Calculated properties

Crystal & Space group & Case & Method & Remark & Result \\
\hline
TiGaSi & Cmcm, no. 63 & - & r²SCAN+SOC & - & volume 14.9 Å³ per atom \\
V3O4 & I4/mmm, no. 139 & same cell size and shape as Ti3O4 & DFT-PBEsol & doubtful & density of states within about 0.2 eV of the Fermi level 0.881 states/eV per atom; spin polarisation near the Fermi level 27.91 %; largest spin moment on one atom 1.328 μB \\
InAl3P3As & P3m1, no. 156 & - & r²SCAN+D3(BJ) & - & lowest optical phonon at the zone centre (negative if imaginary) 57.67 cm⁻¹; mean electronic relative permittivity 7.975; long-wavelength refractive index (mean over directions) 2.824; birefringence (extraordinary less ordinary index) 0.080 \\
Au2Ga2GeO6 & C2/m, no. 12 & under an applied pressure of 9 GPa & PET-OMat-S (machine-learned potential) & - & volume 12.4 Å³ per atom \\
Sr2YAgS4 & P2/m, no. 10 & - & DFT (r2SCAN) & - & volume 24.4 Å³ per atom \\
SrO3 & Aea2, no. 41 & under an applied pressure of 15 GPa & optPBE-vdW & - & calculated band gap 2.28 eV \\
LiYPtSi & F-43m, no. 216 & - & DFT (LDA) & - & volume 15.9 Å³ per atom \\
Cu3ScAl2O6 & C2/m, no. 12 & - & PBE0 & - & calculated band gap 4.30 eV \\
YCuOS & R-3m, no. 166 & - & DFT (LDA) & doubtful: it includes the strain energy of another functional's geometry & formation energy -2.30 eV per atom \\
Ta2Ti3CN4 & P-6m2 & - & DFT-PBEsol & - & transverse speed of sound in a polycrystal 4.362 km/s; elastic Debye temperature 665.9 K \\
Mg3BN3 & P4/mmm, no. 123 & biaxially strained by -1.5% in the (001) plane & PET-OMat-S (machine-learned potential) & without LO-TO splitting & highest zone-center phonon 1728 cm⁻¹ \\
Cd2Mg2STe3 & P3m1, no. 156 & - & PET-MAD-S 1.6 (machine-learned potential) & - & elastic constant C44 10.52 GPa; Poisson's ratio (Hill average) 0.352; longitudinal speed of sound in a polycrystal 3.578 km/s; transverse speed of sound in a polycrystal 1.708 km/s; elastic Debye temperature 180.9 K \\